First-principles data

DD-r2SCAN gives a complex of an O vacancy and Sr substituting for Zr (V_O–Sr_Zr) in monoclinic zirconium oxide (P2_1/c, #14) (lowest-energy configuration for each charge state) (remark: the supercell may bias an open shell's anisotropy; not checked against measurements) a lowest diagonal component of the elastic dipole tensor in its principal axes, for charge state -1 and a Fermi level at the valence band edge (positive if it swells the crystal) of 5.4 eV, a median eigenvalue of Pij for q = -1 and EF = Ev (positive = lattice expansion) of 10.8 eV and a P_max(q = -1, EF = E_VBM), largest eigenvalue of the elastic dipole tensor (positive = expansion) of 17.7 eV.